| formula | symmetry | system | method | remark | result |
|---|---|---|---|---|---|
| aluminium nitride | - | Ti–Ge complex (Ti_Al–Ge_Al), charge -1, spin 1/2, about Cs symmetry, nucleus: Al with 4 N at 1.88 to 1.90 Å, 3.05 Å from the atom with the most spin, mean of 2 alike | HSE06 | - | ²⁷Al quadrupolar coupling constant 2.34 MHz; asymmetry parameter η 0.61; integrated spin magnetization in the atom's Voronoi volume 0.007 electrons; net s-electron spin within the atom's projector augmented-wave sphere 0.001 electrons; d-orbital spin population in the atom's PAW sphere 0.002 electrons |
| theta-Al2O3 | C2/m | F on O's site next to Mg on Al's site, charge -1, spin 1/2, on the O site with 3 Al at a mean 1.83 Å and the Al site with 6 O at a mean 1.93 Å, about C1 symmetry, nucleus: Al with 4 O at 1.74 to 1.84 Å, 2.63 Å from the atom with the most spin | PBEsol on HSE06 geometries | this charge is never the stable one | ²⁷Al quadrupolar coupling constant -7.69 MHz; integrated spin magnetization in the atom's Voronoi volume 0.141 electrons |